## Sr3Mn2Cu2As4 [P-3m1, #164]
HSE results
calculated band gap E_g: 0.6 eV

## La6Ge2AsS3 [C2/m]
r2SCAN+rVV10 results
calculated band gap E_g: 0.0 eV

## C13H13N3O2 [P21, #4]
HSE results
calculated band gap E_g: 4.8 eV

## Rb4SrU3S12 [Im-3m, #229]
r2SCAN+rVV10 results
calculated band gap E_g: 0.7 eV